DFT results

| Formula | Space group | Method | Remark | B0 [GPa] |
|---|---|---|---|---|
| K2SrZn2S4 | #12 | SevenNet-0+D3(BJ) (machine-learned potential) | - | 29 |
| PbCd3Se2S2 | #8 | N12 | - | 28 |
| Ti7Rh | Immm | DFT-PBEsol | - | 131 |
| Ta3Nb2V2N7 | #156 | PET-OMat-S (machine-learned potential) | - | 320 |
| W4C3Si | #194 | DFT-PBEsol | - | 284 |
| Co6LiZnGa4 | #139 | DFT-PBEsol | - | 175 |
| AgCo2NiF8 | #65 | DFT-PBEsol | not the ground state | 106 |
| MgNi4P2 | #166 | DFT-PBEsol | - | 129 |
| SrPd4Si4 | I4/m | DFT-PBEsol | - | 121 |
| Ga4BAs3Sb2 | R3m | MACE-MPA-0 (machine-learned potential) | - | 63 |
| Pt2Ni2Cu5Al | #5 | SevenNet-l3i5 (machine-learned potential) | - | 177 |
| Hf4NbC2N3 | I4mm | DFT-PBEsol | - | 279 |
| ordered Ta0.6Nb0.4N | #187 | DFT-PBEsol | - | 353 |
| HfZrMo | #107 | MACE-MPA-0 (machine-learned potential) | - | 117 |
| Ti2Ru6C | #225 | MACE-MPA-0 (machine-learned potential) | - | 259 |
| Ba2TaNbO6 | Fm-3m | DFT-PBEsol | - | 186 |
| Mg4Zr4ZnCd | #65 | DFT-r2SCAN | - | 69 |
| ordered Hf0.75Ti0.25S2 | #166 | DFT-PBEsol | - | 47 |
| Sc5GeS5 | C2/m | PET-OMat-S (machine-learned potential) | - | 78 |
| Hg2Zn3S4Se | #119 | PET-OMat-S (machine-learned potential) | - | 58 |
| ordered Sn0.125Ge0.6875Si0.1875 | #6 | PET-MAD-S 1.6 (machine-learned potential) | - | 62 |
| MnPd2Pt2Zn3 | #47 | DFT-HSE06 | - | 159 |
| ordered Cd0.5Zn0.5O | #12 | DFT-PBEsol | - | 163 |
| SrLaZn2Si2 | #164 | WC | - | 68 |
| ordered Zn0.2Cd0.8S | #82 | PET-MAD-S 1.6 (machine-learned potential) | - | 63 |
| TiNb2Mo3 | P4/mmm | DFT-PBEsol | - | 214 |
| Co2PdSi2 | #127 | PET-OMat-S (machine-learned potential) | - | 202 |
| Hf4ZnAlN2 | #187 | DFT-PBEsol | - | 160 |
| Ti2Mo2AlC3 | #156 | SevenNet-0 (machine-learned potential) | - | 181 |
| ZnSnPSb | #9 | PET-MAD-S 1.6 (machine-learned potential) | - | 55 |
| CaYO2Cl | #12 | DFT-PBEsol | - | 63 |
| SrMg5Te2Se4 | C2 | PET-OMAD-S+D3(BJ) (machine-learned potential) | - | 58 |